DFT results

Within PBEsol on HSE06 geometries, the niobium-fluorine pair (Nb_Hf–F_O) in monoclinic HfO2 (charge +1, spin 1/2, on the O site with 3 Hf at a mean 2.08 Å, about C1 symmetry, nucleus: O with 1 Nb at 2.14 Å and 3 Hf at 2.14 to 2.26 Å, 2.14 Å from the atom with the most spin) is found to have an isotropic ¹⁷O hyperfine coupling a of 0.94 MHz, an axial ¹⁷O hyperfine coupling b (A∥ = a + 2b) of -4.61 MHz, a quadrupole coupling eQVzz/h of ¹⁷O of -1.04 MHz and a net spin on the atom (in its Voronoi cell) of 0.038 electrons.
Within rev-vdW-DF2, the band of the C-H stretch of CH2 bonded to C and N (the 2nd highest in wavenumber of 3 such; one mode per cell) at the reacting site after the step O-H* + SiMe3(NC4H8) → O-SiMe2(NC4H8)* + CH4 on alpha-cristobalite SiO2 (101) surface carrying 4.9 × 10¹⁴ single silanols/cm² (simulation cell of 1.6 nm²) (remark: not checked against measurements; the product may have lower forms) is found to have an infrared intensity (per cell, field normal to the surface) of 0.2 km/mol.
A suspended (112)-oriented film, 1.09 nm in thickness, of NbP [I4_1md, No. 109] (10-atomic-layer slab with inequivalent surfaces, ordered F overlayer adsorbed on the Nb-terminated top at a coverage of 3.4 atoms nm⁻², current in the [11-1] direction at 300 K) was studied in RPBE on rescaled r2SCAN geometries (remark: not checked against measurements; functionals differ widely on its moments), where its ballistic conductance per width (Fermi level shifted by -0.2 eV) equals 1.86 G₀/nm, its ballistic conductance per width (Fermi level shifted by -0.1 eV) equals 1.97 G₀/nm, its ballistic conductance per width (Fermi level shifted by +0.1 eV) equals 2.34 G₀/nm and its ballistic conductance per width (Fermi level shifted by +0.2 eV) equals 2.80 G₀/nm.
An aluminum vacancy in θ-Al2O3 [C2/m, No. 12] (at the Al site with 4 O neighbors (average distance 1.77 Å), spin moment 3 μB in the 0 charge state and 2 μB in the -1 charge state) was studied in DD-r2SCAN (remark: the spin is unsure), where its transition level above valence band (0/-1) equals 2.25 eV and its transition level below conduction band (0/-1) equals 6.40 eV.